Simulation summary

Within diffusion Monte Carlo on cohesion (with LDA's fixed nodes, against r2SCAN), LiC3O3N3H3Cl (space group R3m) is found to have a change in cohesive energy on going from DFT to diffusion QMC of -0.02 eV/atom. matlockite-type barium hydride bromide was studied in diffusion Monte Carlo on cohesion (with LDA's fixed nodes, against r2SCAN), where its change in cohesive energy on going from DFT to diffusion QMC equals 0.06 eV/atom. Within diffusion Monte Carlo on cohesion (with LDA's fixed nodes, against r2SCAN), Ca1 K2 O6 P2 (space group C2/m) is found to have a change in cohesive energy on going from DFT to diffusion QMC of -0.03 eV/atom. Rb3AsS4 (rubidium tetrathioarsenate) (space group I-43m) was studied in diffusion Monte Carlo on cohesion (with LDA's fixed nodes, against r2SCAN), where its change in cohesive energy on going from DFT to diffusion QMC equals 0.05 eV/atom.